Calculated properties

formula; space group; system; theory; remark; result
orthorhombic Ca2SrGeI2; F222; -; r2SCAN+rVV10; -; "shear modulus G 16 GPa; modulus of elasticity 41 GPa"
hexagonal Tl3Nb3Ta6N4; P6_3/mcm; -; PBEsol; -; ΔHf -0.69 eV/atom
rhombohedral Sn4CuPt2; R-3m; (10-11)-oriented surface; r²SCAN; -; vacuum work function 4.51 eV
tetragonal CrMnCuO4; P4_122; -; r2SCAN+U; -; mass per unit volume 5.41 g/cm^3
La2OS; R-3m; (10-14) surface; r²SCAN; -; vacuum work function 1.50 eV
monoclinic Hg2W8V4Ti; P2_1/m; -; r²SCAN; -; average volume per atom 16.2 Å^3/atom
rhombohedral Co17Ca2; R-3m; -; r²SCAN; -; "mass per unit volume 7.45 g/cm^3; cohesive energy 4.38 eV/atom; DOS(EF) 0.70 per eV per atom"
monoclinic RhLa3C4; C2/m; -; r²SCAN; -; "shear modulus G 31 GPa; modulus of elasticity 83 GPa"
trigonal Ga4Pt5Y2; P-3m1; -; r²SCAN; -; ΔHf -0.99 eV/atom
InAsO4; P3121; -; HSE06; -; average volume per atom 16.2 Å^3/atom
tetragonal Zn2CuNi12Ta; I4/mmm; (111)-oriented surface; r²SCAN; -; surface energy σ 2.14 J m⁻²
trigonal Zr5Cs2N6; P-3; -; r2SCAN+rVV10; -; ΔHf -1.61 eV/atom
triclinic Ta3AuBi11LaO28; P1; (011)-oriented surface; r²SCAN; may be polar; surface energy σ 0.68 J m⁻²
monoclinic K6Si2H5S4F; P2_1; -; r²SCAN; -; "self-trapping energy of the hole polaron 1.03 eV; energy of the self-trapped hole level above the valence band maximum 2.05 eV"
orthorhombic Th2Al16Cu12TlNaO48; Cmmm; (001)-oriented surface; r²SCAN; may be polar; surface energy σ 1.69 J m⁻²
Cu2HgSiTe3S; Cm; -; HSE06; -; calculated direct gap Eg^dir 0.91 eV
tetragonal Zn2PI; I-42d; -; HSE06; -; "calculated direct gap Eg^dir 2.84 eV; calculated energy gap including spin-orbit interaction 2.68 eV"
BeRh2O4; Pnma; (100) surface; r²SCAN; -; surface energy σ 2.07 J m⁻²
Cu3Sb2Te3; Pmmn; (310) surface; r²SCAN; -; surface energy σ 0.35 J m⁻²
triclinic In2Rb6NHS5; P1; -; r2SCAN+rVV10; -; "self-trapping energy of the hole polaron 0.68 eV; energy of the self-trapped hole level above the valence band maximum 1.44 eV"
monoclinic SnRh2Te; P2_1/m; (001)-oriented surface; RPBE; -; RPBE adsorption energy of H -0.19 eV
Ta3MoNi2; Fmm2; -; r²SCAN; -; bulk modulus K 240 GPa
SrZr4C3N2; R-3m; dilute Cu solute; r²SCAN; -; "dissolution energy of copper 2.43 eV; solution enthalpy ΔH_sol of Cu at the solid solubility limit 2.58 eV; Cu solute misfit volume ΔV 10.9 Å3; change in heat of solution ΔH_sol on going from the elemental reference to saturation 0.15 eV"
orthorhombic Ir2NiCoMg2; Ama2; neutral V_{Mg}, Mg-rich; r²SCAN; -; ΔEf 2.75 eV